crystal & system & method & remark & initial-state O 1s binding-energy shift (relative to its element's mean in the defect-free film) [eV] & initial-state O 1s binding-energy shift (relative to the same atom without the defect) [eV] \\
\hline
amorphous-phase InGaZnO4 & O atom (bonded to 1 In, 1 Ga and 2 Zn; 3.15 Å from the defect) at interstitial H (charge -1; as H on metal; nearest metals Ga at 1.6 Å, Zn at 1.7 Å, In at 2.9 Å, Zn at 3.0 Å and Zn at 3.5 Å) & r2SCAN & not checked against measurements; a learned potential made the glass; usually not the lowest form at this charge; includes a lasting rearrangement of the glass; without the cell's charged background, about 0.2 eV higher per unit of positive charge; with the core hole its sign may differ & 0.00 & -0.04 \\